Compound, System, Method, Remark, Result
"Si(100)-(2×1), with one F on each dimer atom", "etch step Br2(g) → Br (on a further Si) + Br (on a further Si), with the surface's Si-Si parted (the first reaction of Br2 near the Si-Si back bond of (*Si)SiF3; once the site has reacted with 2 F2), 1.18 nm² cell", transition-state theory on r²SCAN+rVV10, this method missed its lab check on barriers; another bond may react more easily, "log10 reaction rate (s⁻¹ per free site, from gas, 1 Torr, 25 °C) -2.8; log10 reaction rate (s⁻¹ per free site, from gas, 1 Torr, 250 °C) -0.8; log10 reaction rate (s⁻¹ per free site, from gas, 1 Torr, 600 °C) 0.4; log10(k/s⁻¹) for barrier crossing from the adsorbed state at 25 °C 3.5; log10(k/s⁻¹) for barrier crossing from the adsorbed state at 250 °C 7.1; log10(k/s⁻¹) for barrier crossing from the adsorbed state at 600 °C 9.0"
the gas-phase dissociative ionization e⁻ + SbMe2(NiPr2) → SbMe(NiPr2) + CH3⁺ + 2 e⁻, -, ωB97M-V//ωB97X-D3(BJ), not checked against measurements, thermochemical threshold Eth(0 K) 12.22 eV